Q: What does r²SCAN+D3(BJ)-ATM give for the (11-20) surface of In2Ga2AlAs5 (R3m) (6.2 Å film) (remark: doubtful: it includes the strain energy of another functional's geometry)?
A: The surface energy is 0.8 J/m2.

Q: What does DFT-LDA give for the (0001) surface of Mg3Sn (P63/mmc) (5.2 Å film) (remark: doubtful: it includes the strain energy of another functional's geometry)?
A: The surface energy is 0.7 J/m2.

Q: What does DFT-LDA give for the (001) face of MnP-type palladium monogermanide (Pnma) (12.4 Å thick layer) (remark: doubtful: it includes the strain energy of another functional's geometry)?
A: The surface energy is 1.5 J/m2.

Q: What does PET-OMAD-S (machine-learned potential) give for the (11-20) face of Ge2SbAuTe5 (P3m1) (8.5 Å thick layer)?
A: The surface energy is 0.4 J/m2.

Task: estimate the PET-OMat-S (machine-learned potential) result for the (11-20) face of BFO (R3c) (8.2 Å thick layer) (remark: not the ground state).
Answer: surface energy 0.9 J/m2

Task: estimate the MACE-MPA-0 (machine-learned potential) result for the (110) face of ScNbGa2 (P4/mmm) (4.1 Å thick layer).
Answer: surface energy 1.2 J/m2

Q: What does GGA-PBEsol give for the (11-20) face of In2NP (R3m) (3.8 Å thick layer)?
A: The surface energy is 0.5 J/m2.

Q: What does PBE+D3(BJ) give for the (010) face of GaAl3As3Sb (Cm) (4.1 Å thick layer) (remark: doubtful: it includes the strain energy of another functional's geometry)?
A: The surface energy is 0.8 J/m2.

Task: estimate the MACE-MPA-0 (machine-learned potential) result for the (010) face of demicheleite-(I) (bismuth sulfide iodide) (6.3 Å thick layer).
Answer: surface energy 0.3 J/m2

Q: What does revPBE+D3 give for the (100) face of Ga2AlPAs2 (I-4m2) (5.9 Å thick layer) (remark: doubtful: it includes the strain energy of another functional's geometry)?
A: The surface energy is 1.0 J/m2.

Q: What does SCC-DFTB (tight binding) give for the (0001) face of 2H-elemental silver (7.2 Å thick layer)?
A: The surface energy is 1.1 J/m2.
In the lab, Ag (Fm-3m) shows a mean surface energy of 1.1 J/m² (at the melting point).

Task: estimate the vdW-DF2 result for the (100) face of Sc5GaN6 (C2/m) (20.3 Å thick layer) (remark: doubtful: it includes the strain energy of another functional's geometry).
Answer: surface energy 1.1 J/m2